PbSi3Ge4 [R3m] by r2SCAN -> E_form 0.15 eV per atom
In3GaPSb3 [Pm] by PBEsol+D3(BJ) -> E_form 0.00 eV per atom
GeSSe [I212121] by LDA (remark: doubtful: it relaxed to a cell whose proportions differ from the given one's by over 8%) -> E_form -0.30 eV per atom
Hf2TiAlC4 [Pmmm] by vdW-DF2 -> E_form -0.54 eV per atom
Sr2AgCu [R3m] by PBEsol -> E_form -0.13 eV per atom
KAgCu2Br4 [I222] by HSE06 -> E_form -0.88 eV per atom
Ba3Sr3AsP2Br3 [Cm] by PET-MAD-S 1.6 (machine-learned potential) -> E_form -1.92 eV per atom
Ag3NbS2Te2 [Cmm2] by r2SCAN -> E_form -0.46 eV per atom
SrAlPt2Sn [I-4m2] by PET-MAD-S 1.6 (machine-learned potential) -> E_form -0.91 eV per atom
CrWCl2F4 [C2/m] by PBEsol -> E_form -1.75 eV per atom
HgZnSTe [R3m] by MACE-MPA-0 (machine-learned potential) -> E_form -0.33 eV per atom
CsMgBeF5 [P1] by LDA (remark: doubtful: it includes the strain energy of another functional's geometry) -> E_form -3.35 eV per atom
CaMgPH [R-3m] by PBEsol -> E_form -0.81 eV per atom
Sr2CdBi2 [Cmc21] by PBEsol+D3 (remark: doubtful: it includes the strain energy of another functional's geometry) -> E_form -0.74 eV per atom
LaPd2Au [P4/mmm] by LDA -> E_form -0.71 eV per atom
SrCd2As2O8 [R-3] by r2SCAN+D3(BJ) -> E_form -1.81 eV per atom
Pb2HgZn3O6 [P3m1] by r2SCAN -> E_form -1.07 eV per atom
barium zincate (BaZnO2) [P3121] by r2SCAN+D3(BJ) -> E_form -2.29 eV per atom
Ni6Ga4AlTl [I4/mmm] by HSE06 -> E_form -0.34 eV per atom
CsKRb2Te2 [P-3m1] by TM -> E_form -1.03 eV per atom
Co3NiGa4Ge4 [I-42m] by PBEsol (remark: not the ground state) -> E_form -0.27 eV per atom
ZrNi4In [F-43m] by HSE06 (remark: doubtful: it includes the strain energy of another functional's geometry) -> E_form -0.33 eV per atom
Sc2CdSi2 [P4/mbm] by r2SCAN -> E_form -0.67 eV per atom
diyttrium carbide (Y2C) [P63/mmc] by HSE06 (remark: doubtful: it includes the strain energy of another functional's geometry) -> E_form -0.38 eV per atom
NaHgSbSe4 [I-4] by PBEsol -> E_form -0.27 eV per atom
Zr2GeS5Te [Cm] by LDA -> E_form -1.05 eV per atom
LuInSe2 [R3m] by r2SCAN+rVV10+SOC -> E_form -1.42 eV per atom
Y2LuAlO6 [R-3] by r2SCAN+D3(BJ)-ATM (remark: doubtful: it includes the strain energy of another functional's geometry) -> E_form -3.68 eV per atom
AuGeAs2 [C2/m] by TM -> E_form 0.05 eV per atom
Ta2MoRh [P4/mmm] by RPA@r2SCAN -> E_form -0.34 eV per atom
Ca3Mg3Ag2Au4 [Cm] by PBEsol -> E_form -0.52 eV per atom
Ga3BN2P2 [P-4m2] by OFR2 -> E_form -0.39 eV per atom